gaseous InCl(PH3) (name: chloro(phosphine)indium) was studied in ωB97M-V//ωB97X-D3(BJ), where its In 5s character of the vertically ionized orbital equals 46 %, its Cl 3p character of the vertically ionized orbital equals 28 %, its In 5p character of the vertically ionized orbital equals 11 %, its P 3p character of the vertically ionized orbital equals 8 % and its hole-orbital RMS radius (vertical ionisation) equals 2.2 Å.
Within ωB97M-V//ωB97X-D3(BJ), gaseous InCl2(NH3) (name: amminedichloroindium) is found to have an In 5s character of the vertically ionized orbital of 42 %, a Cl 3p character of the vertically ionized orbital of 27 %, an In 5p character of the vertically ionized orbital of 20 %, an ionized-orbital character not attributable to occupied free-atom shells (vertical ionization) of 6 % and a hole-orbital RMS radius (vertical ionisation) of 2.0 Å.